{"formula": "P substituting for Co at the coincidence interface of B20 CoSi(001) with N-terminated TiN(111)", "case": "solute on an Co site 0.9 Å from the interface, one per 1.15 nm², 6:15 cell match, 0° rotation, TiN strain 1.5% and -2.4%", "xc": "r2SCAN meta-GGA", "remark": "not checked against measurements; an idealized interface, with no sites tried inside the TiN; r2SCAN probably overstates its magnetism; may not be fully relaxed; the host has moments that may be an artifact; the interface was relaxed in a higher electronic state", "segregation energy relative to a substitutional site in bulk CoSi (negative = favorable segregation) [eV]": -3.50}